Q: What does HSE06 on r²SCAN geometries give for an O atom (bonded to 1 In, 1 Ga and 1 Zn; 3.30 Å from the defect) at two interstitial H from a split H2 (charge 0; as one H on metal and a hydroxyl; the metals nearest to either H are Zn at 1.9 Å, In at 1.9 Å, Ga at 2.4 Å, In at 2.5 Å and Zn at 3.2 Å) in amorphous InGaZnO4 of low density (4.75 g/cm³) (remark: such values missed their lab check; a learned potential made the glass)?
A: The quadrupole coupling C_Q of ¹⁷O is 4.81 MHz.

Q: What does r2SCAN give for an O atom (bonded to 3 In and 1 Zn at 1.90 to 2.35 Å) in amorphous In-Ga-Zn oxide (In:Ga:Zn = 3:1:1) (defect-free, quenched sample 7) (remark: such values missed their lab check; a learned potential made the glass; the sign means little, as η is near 1)?
A: The quadrupole coupling C_Q of ¹⁷O is 3.15 MHz and the field-gradient asymmetry η is 0.96.

Task: estimate the HSE06 on r²SCAN geometries result for an O atom (bonded to 1 In and 2 Ga; 2.99 Å from the defect) at an O vacancy holding one H (charge +1; as H on metal; the missing O was bonded to 1 In and 2 Ga; nearest metals Ga at 1.8 Å, In at 2.3 Å, Ga at 3.0 Å, Ga at 3.6 Å and Ga at 3.7 Å) in amorphous ternary oxide containing indium and gallium in a mole ratio of 1 to 5 (remark: such values missed their lab check; a learned potential made the glass; includes a lasting rearrangement of the glass).
Answer: quadrupole coupling C_Q of ¹⁷O 5.26 MHz

Q: What does r2SCAN give for an O atom (bonded to 2 In and 2 Zn at 2.00 to 2.26 Å) in amorphous 2:1:3 indium-gallium-zinc oxide (non-defective cell, melt-quench realization 4) (remark: such values missed their lab check; a learned potential made the glass)?
A: The quadrupole coupling C_Q of ¹⁷O is 2.33 MHz and the field-gradient asymmetry η is 0.48.

Task: estimate the r2SCAN result for an O atom (bonded to 4 In; 3.48 Å from the defect) at interstitial H (charge -1; as H on metal; nearest metals In at 1.8 Å, In at 2.3 Å, In at 2.4 Å, In at 3.6 Å and In at 3.7 Å) in amorphous ternary oxide containing indium and zinc in a mole ratio of 5 to 1 (remark: such values missed their lab check; a learned potential made the glass; usually not the lowest form at this charge; includes a lasting rearrangement of the glass).
Answer: quadrupole coupling C_Q of ¹⁷O 1.96 MHz and field-gradient asymmetry η 0.77

Task: estimate the r2SCAN result for an O atom (bonded to 2 In and 2 Ga; to 1 In and 2 Ga without the defect; 2.85 Å from the defect) at an O vacancy with one H 2.6 Å away (charge -1; as H on metal; the missing O was bonded to 2 In and 1 Ga; the metals nearest to the vacant site are In at 1.4 Å, In at 1.9 Å, Ga at 2.2 Å, In at 3.4 Å and In at 3.4 Å) in amorphous In-Ga oxide (In:Ga = 2:1) (remark: such values missed their lab check; a learned potential made the glass; metals trap two of the electrons, and in HSE06 such forms are almost never as stable as charge +1).
Answer: quadrupole coupling C_Q of ¹⁷O 2.46 MHz and field-gradient asymmetry η 0.54

Task: estimate the LAK on r²SCAN geometries result for an O atom (bonded to 3 In; 2.73 Å from the defect) at interstitial H (charge -1; as H on metal; nearest metals Ga at 1.5 Å, Ga at 2.5 Å, Ga at 2.7 Å, In at 2.9 Å and In at 3.2 Å) in amorphous 2:3:1 indium-gallium-zinc oxide (remark: such values missed their lab check; a learned potential made the glass; usually not the lowest form at this charge).
Answer: quadrupole coupling C_Q of ¹⁷O 5.62 MHz

Task: estimate the HSE06 on r²SCAN geometries result for an O atom (bonded to 3 Ga; 2.93 Å from the defect) at an O vacancy holding one H (charge +1; as H on metal; the missing O was bonded to 3 Ga; nearest metals Ga at 1.9 Å, Ga at 1.9 Å, Ga at 2.2 Å, Ga at 3.2 Å and Ga at 3.4 Å) in amorphous-phase Ga2O3 (remark: such values missed their lab check; a learned potential made the glass).
Answer: quadrupole coupling C_Q of ¹⁷O 6.80 MHz

Q: What does r2SCAN give for an O atom (bonded to 2 Ga and 1 Zn; 3.90 Å from the defect) at interstitial H (charge -1; as a hydroxyl; nearest metals Zn at 2.5 Å, Ga at 2.5 Å, Ga at 2.5 Å, Ga at 2.6 Å and Ga at 2.8 Å) in amorphous ternary oxide containing gallium and zinc in a mole ratio of 5 to 1 (remark: such values missed their lab check; a learned potential made the glass; metals trap two of the electrons; includes a lasting rearrangement of the glass)?
A: The quadrupole coupling C_Q of ¹⁷O is 5.35 MHz and the field-gradient asymmetry η is 0.46.

Q: What does LAK on r²SCAN geometries give for an O atom (neighbours Ga at 1.86 Å (which has 4 O), In at 2.14 Å (5 O), In at 2.17 Å (5 O); 2.06 Å from the defect) at an O vacancy (charge +2; the missing O was bonded to 3 In; nearest metals In at 2.0 Å, In at 2.3 Å, In at 2.4 Å, Ga at 3.1 Å and Ga at 3.4 Å) in amorphous 3:2:1 indium-gallium-zinc oxide (remark: such values missed their lab check; a learned potential made the glass; the sign means little, as η is near 1)?
A: The quadrupole coupling C_Q of ¹⁷O is -3.58 MHz and the field-gradient asymmetry η is 0.88.

Q: What does LAK on r²SCAN geometries give for an O atom (bonded to 2 Ga and 1 Zn; to 2 Ga and 2 Zn without the defect; 2.90 Å from the defect) at an O vacancy (charge 0; the missing O was bonded to 3 Ga; nearest metals Ga at 1.6 Å, Ga at 1.7 Å, Zn at 3.4 Å, Zn at 3.4 Å and Ga at 3.5 Å) in amorphous Ga-Zn oxide (Ga:Zn = 2:1) (remark: such values missed their lab check; a learned potential made the glass; includes a lasting rearrangement of the glass)?
A: The quadrupole coupling C_Q of ¹⁷O is 3.88 MHz.

Q: What does HSE06 on r²SCAN geometries give for an O atom (bonded to 2 In and 2 Zn; 2.39 Å from the defect) at an O vacancy with one H 4.2 Å away (charge +1; as H on metal; the missing O was bonded to 3 In and 1 Zn; the metals nearest to the vacant site are In at 2.0 Å, In at 2.3 Å, In at 2.5 Å, Zn at 2.6 Å and Zn at 2.6 Å) in amorphous ternary oxide containing indium and zinc in a mole ratio of 1 to 1 (remark: such values missed their lab check; a learned potential made the glass)?
A: The quadrupole coupling C_Q of ¹⁷O is 1.17 MHz.

Task: estimate the HSE06 on r²SCAN geometries result for an O atom (bonded to 2 In and 2 Zn; 3.38 Å from the defect) at interstitial H (charge -1; as a hydroxyl; nearest metals Zn at 2.3 Å, Zn at 2.4 Å, In at 2.8 Å, Zn at 3.0 Å and In at 3.0 Å) in amorphous ternary oxide containing indium and zinc in a mole ratio of 1 to 2 (remark: such values missed their lab check; a learned potential made the glass; it may ionize in a larger cell; metals trap two of the electrons, and in HSE06 such forms are almost never as stable as charge +1).
Answer: quadrupole coupling C_Q of ¹⁷O -0.75 MHz

Task: estimate the HSE06 on r²SCAN geometries result for an O atom (of a hydroxyl; neighbours Ga at 1.85 Å (which has 4 O), Ga at 2.10 Å (5 O), In at 2.37 Å (5 O); H at 1.014 Å; 1.01 Å from the defect) at interstitial H (charge -1; as a hydroxyl; nearest metals Ga at 2.2 Å, Ga at 2.7 Å, Ga at 2.7 Å, Ga at 2.8 Å and In at 3.0 Å) in amorphous 1:4:1 indium-gallium-zinc oxide (remark: such values missed their lab check; a learned potential made the glass; metals trap two of the electrons, and in HSE06 such forms are almost never as stable as charge +1; includes a lasting rearrangement of the glass).
Answer: quadrupole coupling C_Q of ¹⁷O 4.89 MHz and field-gradient asymmetry η 0.55

Task: estimate the HSE06 on r²SCAN geometries result for an O atom (bonded to 1 In and 2 Ga; 2.62 Å from the defect) at interstitial H (charge -1; as H on metal; nearest metals Ga at 1.6 Å, Zn at 1.8 Å, Ga at 3.1 Å, In at 3.2 Å and Ga at 3.3 Å) in amorphous In-Ga-Zn oxide (In:Ga:Zn = 1:3:2) (remark: such values missed their lab check; a learned potential made the glass; usually not the lowest form at this charge).
Answer: quadrupole coupling C_Q of ¹⁷O 4.98 MHz

Q: What does HSE06 on r²SCAN geometries give for an O atom (bonded to 1 In and 3 Zn at 1.93 to 2.15 Å) in amorphous 5:1:6 indium-gallium-zinc oxide (non-defective cell, melt-quench realization 6) (remark: such values missed their lab check; a learned potential made the glass)?
A: The quadrupole coupling C_Q of ¹⁷O is -1.83 MHz.

Task: estimate the r2SCAN result for an O atom (bonded to 2 Ga and 1 Zn at 1.82 to 2.18 Å) in amorphous ternary oxide containing gallium and zinc in a mole ratio of 1 to 1 (non-defective cell, melt-quench realization 3) (remark: such values missed their lab check; a learned potential made the glass).
Answer: quadrupole coupling C_Q of ¹⁷O 3.91 MHz and field-gradient asymmetry η 0.39

Q: What does HSE06 on r²SCAN geometries give for an O atom (bonded to 1 In and 2 Ga at 1.84 to 2.12 Å) (the lower in coupling of 2 such) in amorphous ternary oxide containing indium and gallium in a mole ratio of 1 to 2 (non-defective cell, melt-quench realization 4) (remark: such values missed their lab check; a learned potential made the glass)?
A: The quadrupole coupling C_Q of ¹⁷O is 4.93 MHz.

Task: estimate the LAK on r²SCAN geometries result for an O atom (bonded to 2 In and 1 Ga; 2.56 Å from the defect) at an O vacancy with one H 3.4 Å away (charge -1; as H on metal; the missing O was bonded to 3 In and 1 Ga; the metals nearest to the vacant site are In at 1.5 Å, In at 2.0 Å, Ga at 2.2 Å, In at 3.3 Å and Ga at 3.6 Å) in amorphous ternary oxide containing indium and gallium in a mole ratio of 1 to 1 (remark: such values missed their lab check; a learned potential made the glass; metals trap two of the electrons, and in HSE06 such forms are almost never as stable as charge +1).
Answer: quadrupole coupling C_Q of ¹⁷O -2.85 MHz

Q: What does r2SCAN give for an O atom (bonded to 4 In; 3.23 Å from the defect) at an O vacancy holding two H (charge +2; as one H on metal and a hydroxyl; the missing O was bonded to 1 Ga and 2 Zn; nearest metals Ga at 1.9 Å, Zn at 2.0 Å, Zn at 2.5 Å, Ga at 3.3 Å and Zn at 3.4 Å) in amorphous 1:1:2 indium-gallium-zinc oxide (remark: such values missed their lab check; a learned potential made the glass)?
A: The quadrupole coupling C_Q of ¹⁷O is -3.70 MHz and the field-gradient asymmetry η is 0.20.

Q: What does LAK on r²SCAN geometries give for an O atom (bonded to 1 Ga and 3 Zn; 2.78 Å from the defect) at interstitial H (charge -1; as a hydroxyl; nearest metals Zn at 2.5 Å, Zn at 2.7 Å, Zn at 2.8 Å, Zn at 2.8 Å and Ga at 3.0 Å) in amorphous 1:1:4 indium-gallium-zinc oxide (remark: such values missed their lab check; a learned potential made the glass; metals trap two of the electrons, and in HSE06 such forms are almost never as stable as charge +1)?
A: The quadrupole coupling C_Q of ¹⁷O is 3.24 MHz.

Q: What does LAK on r²SCAN geometries give for an O atom (bonded to 1 In and 3 Zn; 3.05 Å from the defect) at an O vacancy holding two H (charge 0; as two H on metals; the missing O was bonded to 4 Zn; nearest metals Zn at 1.8 Å, Zn at 2.1 Å, Zn at 2.4 Å, Zn at 2.8 Å and Ga at 3.4 Å) in amorphous 1:3:6 indium-gallium-zinc oxide (remark: such values missed their lab check; a learned potential made the glass)?
A: The quadrupole coupling C_Q of ¹⁷O is -1.55 MHz.

Q: What does r2SCAN give for an O atom (bonded to 3 In and 1 Zn at 2.04 to 2.21 Å) in amorphous 5:1:3 indium-gallium-zinc oxide (non-defective cell, melt-quench realization 5) (remark: such values missed their lab check; a learned potential made the glass)?
A: The quadrupole coupling C_Q of ¹⁷O is 2.13 MHz and the field-gradient asymmetry η is 0.54.

Task: estimate the HSE06 on r²SCAN geometries result for an O atom (bonded to 3 In; 3.60 Å from the defect) at an O vacancy (charge +2; the missing O was bonded to 4 In; nearest metals In at 2.3 Å, In at 2.5 Å, In at 2.5 Å, In at 2.7 Å and In at 3.7 Å) in amorphous-phase In2O3 (remark: such values missed their lab check; a learned potential made the glass).
Answer: quadrupole coupling C_Q of ¹⁷O 4.31 MHz